* elementary step N2H4* → NH2NH* + H* on I-covered Mo(110) with 6.2 preadsorbed I atoms per nm², simulation cell of 1.12 nm² in the surface plane: harmonic transition-state theory on r2SCAN+rVV10//rev-vdW-DF2 (remark: the same calculation in rev-vdW-DF2 missed its lab check on clean surfaces' barriers; any barrier to entering the layer is left out) log10 of the reaction probability per collision from the gas (300 °C, if the layer doesn't block it) -0.2
* reaction IrCp(CO)2* → Ir(cyclo[CCHCHCHCH])(CO)2* + H* on Ir(211) precovered with 7.7 CO per nm², simulation cell of 1.82 nm² in the surface plane: harmonic transition-state theory on r2SCAN+rVV10//rev-vdW-DF2 (remark: the same calculation in rev-vdW-DF2 missed its lab check on clean surfaces' barriers; may be too fast, as any rise to the separated fragments isn't counted) log10 of the reaction probability per collision from the gas (300 °C, if the layer doesn't block it) 0.0
* CH3CH2I* → CH2CH2I* + H* on Ru(0001) at a p-cymene precoverage of 0.6 nm⁻², 1.59 nm² cell, cymene: p-cymene: harmonic transition-state theory on r2SCAN+rVV10//rev-vdW-DF2 (remark: the same calculation in rev-vdW-DF2 missed its lab check on clean surfaces' barriers; any barrier to entering the layer is left out; the saddle is mainly another motion than the bond's breaking; may be too fast, as any rise to the separated fragments isn't counted; a reactant or product has no intact minimum; further bonds break past the saddle) log10 of the reaction probability per collision from the gas (300 °C, if the layer doesn't block it) 0.0
* the reaction Rh(C2H4)2(acac)* → Rh(C2H4)2* + acac* on Rh(111) precovered with 10.2 H per nm², 1.57 nm² cell, acac: acetylacetonate: harmonic transition-state theory on RPBE//rev-vdW-DF2 (remark: any barrier to entering the layer is left out; may be too fast, as any rise to the separated fragments isn't counted) log10 of the reaction probability per collision from the gas (300 °C, if the layer doesn't block it) -17.9